First-principles data

Mg2NiCuGa4 (Amm2) was studied in DFT-r2SCAN, where its interband ε2 (0.5 eV) equals 86, its interband ε2 (0.75 eV) equals 49, its interband ε2 (1 eV) equals 33, its interband ε2 (1.25 eV) equals 30, its interband ε2 (1.5 eV) equals 25 and its interband ε2 (2 eV) equals 24.
Within r2SCAN shifted to the HSE06 gap, KMn5S8 (P-1) is found to have a refractive index at long wavelengths of 3.43, an electronic permittivity of 11.8, a refractive index at 589 nm of 2.64, a birefringence at long wavelengths of 0.266, a birefringence at 589 nm of 1.146 and an onset of direct absorption at 1 per μm of 1.16 eV.
Within r2SCAN+rVV10, NaInCl3 (R3) is found to have a nearest neighbours (In–Cl) of 2.52 Å and a nearest neighbours (Na–Cl) of 2.73 Å.
La2YMg5 (I4/mmm) was studied in DFT-r2SCAN, where its interband ε2 (0.5 eV) equals 61, its interband ε2 (0.75 eV) equals 50, its interband ε2 (1 eV) equals 35, its interband ε2 (1.25 eV) equals 30, its interband ε2 (1.5 eV) equals 25 and its interband ε2 (2 eV) equals 20.
Within r2SCAN+U, Pu7SbBr12 (#148) is found to have a net magnetic moment of 2.05 μB/atom.
Rh2FeSi (Cmcm) was studied in DFT-r2SCAN, where its states at the Fermi level equals 0.45 per eV per atom.
Within r2SCAN+rVV10, C10H14CoN8O2 (#2) is found to have a largest spin moment within a sphere of 2.58 μB.
Ti6NiAl2 (P-62m) was studied in DFT-r2SCAN, where its states at the Fermi level per eV per atom of its element (Ti 3d) equals 1.16, its states at the Fermi level per eV per atom of its element (Ni 3d) equals 0.30 and its states at the Fermi level per eV per atom of its element (Al 3p) equals 0.25.